{"formula": "Ti2PbBaO6", "sg": "R3m, no. 160", "xc": "PBEsol0", "calculated Eg [eV]": 4.57}
{"formula": "ZnLi2Ge", "sg": "F-43m, no. 216", "case": "(110)-oriented surface, 10.8 Å film", "xc": "LDA", "calculated Eg [eV]": 0.00}
{"formula": "Zn2As3I", "sg": "C2/c, no. 15", "xc": "HSE06@PBE", "calculated Eg [eV]": 1.59}
{"formula": "SiAl2", "sg": "P-3m1, no. 164", "case": "(10-10)-oriented surface, 12.3 Å film", "xc": "PBE+D3", "calculated Eg [eV]": 0.00}